Task: estimate the r²SCAN result for Co solute in cubic AlRh (space group Pm-3m) (element-rich limits at μi = μi(pure element) or where a vacancy formation energy reaches zero, other compounds neglected) (remark: this method missed its lab check; this route is in doubt).
Answer: equilibrium activation energy for diffusion by the Rh vacancy mechanism, relative to its most stable site (Rh-rich limit) 6.65 eV and activation energy for Rh-vacancy-mediated diffusion at equilibrium under Al-rich conditions, referenced to the most stable site 3.62 eV